Computed values

Hf2TaIr5 (Pbam) / BEEF-vdW (remark: doubtful: it includes the strain energy of another functional's geometry) / mixing energy relative to Hf3Ir5 and Ta3Ir5 in the Pbam structure -23.42 meV/atom